First-principles data

Au<sub>6</sub>NiPd in I4/mmm / AM05 (remark: doubtful: it includes the strain energy of another functional's geometry) / formation energy from the elements 0.01 eV/atom
WP in P63/mmc / rSCAN (remark: doubtful: it includes the strain energy of another functional's geometry) / E − E(Pnma) 672.3 meV atom⁻¹
C8H10N2O6 in P1, at 4.5 GPa / GW (G0W0 from HSE06) / calculated lowest direct band-gap energy E<sub>dir</sub> 5.479 eV
SnInPd<sub>3</sub>Ni<sub>3</sub> in Pm, biaxial ε<sub>∥</sub> = +2%, (010) plane / r²SCAN / D(E) averaged from about 0.2 eV below to about 0.2 eV above E<sub>F</sub> 0.692 states/eV per atom / energy difference ΔE with respect to the unstrained lattice 8.694 meV atom⁻¹ / average in-plane normal stress (+ tensile, − compressive) 4.700 GPa
Al<sub>5</sub>N<sub>3</sub>As<sub>2</sub> in C2 / r²SCAN / transverse elastic wave velocity in the polycrystal 4.506 km s⁻¹ / Debye temperature from elastic constants 614.6 K
InGa6N3As4 in R3m / r²SCAN / formation energy from the elements -0.21 eV/atom
AgNiPt<sub>4</sub> in P4/mmm, ferromagnetic / AM05 / net spin moment 0.24 μB/atom
Cr<sub>3</sub>V<sub>3</sub>Ge<sub>2</sub> in Pmm2 / r²SCAN / cell volume per atom 12.4 Å^3/atom